manganese fluorotitanate (MnTiF₆) (space group Fm-3m, no. 225), oxygen-for-fluorine substitution, site fraction 1/24 by LDA → net spin magnetization integrated over the cell 19 Bohr magnetons, largest local magnetic moment (spin contribution) 4.502 Bohr magnetons
GaAl₅N₄P₂ (space group P3m1, no. 156), neutral phosphorus-on-nitrogen antisite defect (site 2 of 4), vs. pure elements, 36 atoms/cell by r2SCAN → E_form 1.92 eV
TaNb₂VN₄ (space group P-6m2, no. 187) by WC (remark: doubtful: the average over energy may be far from the value at the Fermi level itself, and can even change the other way) → near-Fermi-level density of states (DOS, window half-width ≈ 0.4 eV) 0.181 states/eV per atom
TiMoSi2C4 (space group P3m1), neutral Si vacancy (site 2 of 2), 32-atom cell, from the pure elements by PBEsol → E_form 4.37 eV
LaPdGa₂Si(100) slab (space group Imm2, no. 44), 6.3 Å slab by PBEsol → work function 3.97 eV
HfO2 (space group C2/m) by HSE06 → calculated smallest direct gap 6.622 eV; vs observed: HfO2 (phase not stated): smallest direct gap 5.9 eV
Hf₃ZrC₂N₂(010) slab (space group C2/m, no. 12), 8.1 Å slab by PBEsol → work function 3.25 eV
La₂RhSn₄(010) slab (space group Amm2, no. 38), 6.9 Å slab by PBEsol (remark: doubtful: the cell's symmetry or starting geometry may have kept it from a lower structure) → distance between the top and bottom atomic planes of the slab 5.160 angstrom
HfFeGe (space group I4/mmm), (001) surface, 19.7 Å film by optB86b-vdW (remark: doubtful: it includes the strain energy of another functional's geometry) → specific surface energy 1.88 J/m2
LaRuCoB₂(100) slab (space group I-4m2, no. 119), 5.6 Å slab by r2SCAN → average distance from each atom to its closest neighbor 2.192 angstrom, distance between the top and bottom atomic planes of the slab 4.100 angstrom, shortest nearest-neighbor distance 1.911 angstrom
Ca₂Rh₄InSb₃ (space group C222, no. 21) by AM05 → near-Fermi-level density of states (DOS, window half-width ≈ 0.4 eV) 0.595 states/eV per atom
Pt2PdIn4, (10-11) film, about 7 Å thick (on the ordered crystal's own axes), with Ga for the outermost In by TM → work function 4.46 eV
PdNi (space group P3m1), (11-20) surface, 6.6 Å film by r2SCAN → magnetic moment 0.58 Bohr magnetons per atom
ScNi2Ga (space group Fm-3m), (110) surface, 10.5 Å film by HSE12s → calculated band-gap energy 0.00 eV
Zn₅STe₄ (space group Imm2, no. 44) by PBEsol → bulk modulus B 54 GPa
Hf₂SeTe₃ (space group Pm, no. 6), freestanding sheet, 2 monolayers by HSE06+D3(BJ) (remark: doubtful) → calculated band-gap energy 0.27 eV
Sc₂SbBi(010) slab (space group Pbcm, no. 57), 10.8 Å slab by optB88-vdW → near-Fermi-level density of states (DOS, window half-width ≈ 0.2 eV) 0.205 states/eV per atom
ZrRu₂SiGe (space group I4mm, no. 107) by HISS → bulk modulus B 210 GPa
Fr₂KI₃ (space group P-3m1, no. 164) by PBEsol → elastic stiffness constant C44 8.68 GPa, ν (Hill average) 0.307, vL (polycrystal) 1.925 km/s, vt (polycrystal) 1.015 km/s, Debye temperature from elastic wave velocities 89.85 K
LaPdSb2 (space group P4/nmm), (100) surface, 6.7 Å film by PBEsol → near-Fermi-level density of states (DOS, window half-width ≈ 0.2 eV) 0.778 states/eV per atom
hafnium triselenide (HfSe₃) (space group P2₁/m, no. 11), copper-for-hafnium substitution, site fraction 1/8 by PBEsol → calculated highest occupied to lowest unoccupied eigenvalue gap 0.000 eV
cesium tetrafluoroantimonate (CsSbF₄) (space group C2, no. 5), (100) face, 3.8 Å slab by r2SCAN+D3(BJ)-ATM → calculated band-gap energy 4.78 eV
Mn2Ni3Si (space group P63/mmc), Ge substituting for Si, 1 in 6 by r2SCAN → substitution energy E_sub 0.73 eV
Ni6Sn4InBi (space group Amm2) by r2SCAN (remark: doubtful) → formation energy referenced to the Cmcm phases of Ni₃Sn₂In and Ni₃Sn₂Bi -2.961 meV per atom
Ga4Al4N7P (space group Cm), neutral N vacancy (site 2 of 7), 32-atom cell, from the pure elements by rMS-RPBEl (remark: doubtful: it includes the strain energy of another functional's geometry) → E_form 3.43 eV
Sc2ZrZn (space group P4/mmm) by TM → near-Fermi-level density of states (DOS, window half-width ≈ 0.4 eV) 1.034 states/eV per atom
Hf₃Te₂ (space group I4/mmm, no. 139) by r2SCAN+rVV10 → ΔHf -0.70 eV/atom
CsNaPo(100) slab (space group P4/nmm, no. 129), 10.7 Å slab by HSEsol → calculated smallest direct gap 2.078 eV
NbW₂Ge₂Si₄(110) slab (space group I4mm, no. 107), 6.9 Å slab by r2SCAN → near-Fermi-level density of states (DOS, window half-width ≈ 0.2 eV) 0.628 states/eV per atom
Sn2AsTe (space group R3m), P substituting for As, 1 in 7 by HSE06 → substitution energy E_sub 0.21 eV
Li₄ZnN₂ (space group R-3m, no. 166) by PET-OMAD-S+D3(BJ) (machine-learned potential) → min. optical phonon freq. at Γ (imag. as negative) 211.6 cm^-1
InPS₂Se₂(100) slab (space group C2, no. 5), 11.8 Å slab by r2SCAN → VBM depth below vacuum 6.19 eV